formula	symmetry	case	method	remark	electron effective mass [m_e]
ordered KO₃Br₀.₅Cl₀.₅	No. 160	+2.4% uniaxial strain along [1-100]	DFT (LDA)	-	0.97
cadmium diarsenate	No. 12	on the lattice of Zn2As2O7	DFT-r2SCAN	-	0.33
HgZnSn2O6	R3	-1.2% biaxial strain in the (0001) plane	DFT-PBEsol	-	0.13
BaSrHf2O6	Fm-3m	-	DFT-PBE	-	0.48
YScTa2O8	P2	+0.5% biaxial strain in the (001) plane	DFT-PBEsol	doubtful	1.81
scheelite-type NaO₄I	No. 88	+1.5% biaxial strain in the (001) plane	GLLB-SC	-	0.80
alpha-caustic soda	No. 63	+4.5% biaxial strain in the (001) plane, other dimensions held	PBEsol+D3(BJ)	-	0.49
ordered Cd₀.₅Mg₀.₃₇₅Zn₀.₁₂₅Te	No. 119	at 1.5 GPa	DFT-PBE	-	0.11